Computed values

r²SCAN gives the barium strontium vanadium oxide BaSrVO<sub>4</sub> [Cmcm] a magnetic moment of 0.14 μB/atom.